Simulation summary

[HSE06 ΔSCF on r2SCAN+rVV10 geometries] hydroxylated monoclinic HfO2(-111) surface (2.3 terminal OH/nm², 2.3 bridging OH/nm²), surface Hf atom (bonded to 6 O, and to I of the adsorbate; 1.6 Å below the adsorbate-free surface's top heavy atom; one of 3 alike) beside intact adsorbed HfI4, θ = 0.76 nm⁻² (remark: its lab check passed, but had no case like this; at best metastable, as a reacted form is lower; a bond of the surface opens; less sure for a transition metal in a compound): ΔEB(Hf 4f7/2) relative to the substrate line = 0.20 eV